DFT results

formula	case	method	remark	result
dissociation of adsorbed N2H4 into 2 adsorbed NH2 on Rh(111) at a F precoverage of 11.9 nm⁻²	cell cross-section 1.01 nm^2	harmonic transition-state theory on r2SCAN+rVV10//rev-vdW-DF2	the same calculation in rev-vdW-DF2 missed its lab check on clean surfaces' barriers; the slab's lower magnetic state isn't used	log10(k_1/s⁻¹), forward step, T = 200 °C -9.4; log10(k_1/s⁻¹), forward step, T = 300 °C -5.4; log10(k_1/s⁻¹), forward step, T = 400 °C -2.6
HCOOH* + O* → HCOO* + OH* on Mo(110) (6.2 O/nm² precoverage)	cell cross-section 1.12 nm^2	harmonic transition-state theory on r2SCAN+rVV10//rev-vdW-DF2	the same calculation in rev-vdW-DF2 missed its lab check on clean surfaces' barriers; the layer rearranges into a higher form than its reference, and a lower one may exist	lg(k_f/s⁻¹) at 200 °C, site-normalised, unit coverages 11.4; lg(k_f/s⁻¹) at 300 °C, site-normalised, unit coverages 11.7; lg(k_f/s⁻¹) at 400 °C, site-normalised, unit coverages 11.8
the reaction Ir(CH2CHCH2)3* → Ir(CH2CHCH2)2(CH2CHCH)* + H* on Ir(111) precovered with 3.1 CH2CHCH2 per nm²	1.61 nm² cell	harmonic transition-state theory on r2SCAN+rVV10//rev-vdW-DF2	the same calculation in rev-vdW-DF2 missed its lab check on clean surfaces' barriers; the barrier may be far too high, as the path may not begin at the reactant's lowest pose; may be too fast, as any rise to the separated fragments isn't counted	log10(k_1/s⁻¹), forward step, T = 200 °C 8.1; log10(k_1/s⁻¹), forward step, T = 300 °C 9.0; log10(k_1/s⁻¹), forward step, T = 400 °C 9.6